{"compound": "TiPtCu2", "space_group": "Pmm2", "method": "DFT (r2SCAN)", "density [g/cm³]": 11.23, "energy above competing phases [meV/atom]": 124, "cohesive energy [eV/atom]": 4.93, "states at Fermi level [per eV per atom]": 0.72}
{"compound": "KLiLa5MoTc4O18", "space_group": "Pc", "method": "hybrid DFT (HSE06)", "density [g/cm³]": 6.70, "energy above competing phases [meV/atom]": 29}
{"compound": "LaCo2AlO5", "space_group": "P3", "method": "r²SCAN+U", "density [g/cm³]": 5.89, "energy above competing phases [meV/atom]": 91}
{"compound": "PdTe2", "space_group": "R-3m", "method": "DFT (r2SCAN)", "density [g/cm³]": 7.64, "energy above competing phases [meV/atom]": 21, "cohesive energy [eV/atom]": 3.19, "states at Fermi level [per eV per atom]": 0.42, "measured": "PdTe2 (CdI2 type, P-3m1): density 8.29 g/cm³ (polycrystal)"}
{"compound": "Ba2CuZrN3", "space_group": "Pnma", "method": "DFT (r2SCAN)", "density [g/cm³]": 5.26, "energy above competing phases [meV/atom]": 156, "cohesive energy [eV/atom]": 4.93}
{"compound": "Na2CoAlO4", "space_group": "Pc", "method": "DFT (r2SCAN)", "density [g/cm³]": 3.17, "energy above competing phases [meV/atom]": 121, "cohesive energy [eV/atom]": 4.81}
{"compound": "Cu2Ti2O5", "space_group": "C2/m", "method": "DFT (r2SCAN)", "density [g/cm³]": 3.83, "energy above competing phases [meV/atom]": 84, "cohesive energy [eV/atom]": 5.79}
{"compound": "MgGe2Se5", "space_group": "C2221", "method": "r²SCAN+rVV10", "density [g/cm³]": 4.36, "energy above competing phases [meV/atom]": 19, "cohesive energy [eV/atom]": 3.51}
{"compound": "YMn2Al2B", "space_group": "P4/mmm", "method": "DFT (r2SCAN)", "density [g/cm³]": 4.85, "energy above competing phases [meV/atom]": 104, "cohesive energy [eV/atom]": 4.35, "states at Fermi level [per eV per atom]": 0.47}
{"compound": "Sc2SbAs", "space_group": "P63/mmc", "method": "DFT (r2SCAN)", "density [g/cm³]": 5.17, "energy above competing phases [meV/atom]": 9, "cohesive energy [eV/atom]": 4.72, "states at Fermi level [per eV per atom]": 0.18}
{"compound": "SnNbF6", "space_group": "C2/m", "method": "r²SCAN+rVV10", "density [g/cm³]": 5.28, "energy above competing phases [meV/atom]": 20, "cohesive energy [eV/atom]": 4.92}
{"compound": "BiSnCl5", "space_group": "P-1", "method": "r²SCAN+rVV10", "density [g/cm³]": 4.61, "energy above competing phases [meV/atom]": -6, "cohesive energy [eV/atom]": 3.03}